DFT results

PBE0-D3(BJ) predicts that gaseous TeMe(OtBu) has a Te-C bond length (central atom to ligand) of 2.128 Å, a Te-O bond length (central atom to ligand) of 1.962 Å, an intrinsic atomic orbital (IAO) charge of the central Te atom of 0.57 e and a q_Bader(Te), central atom of 0.78 e.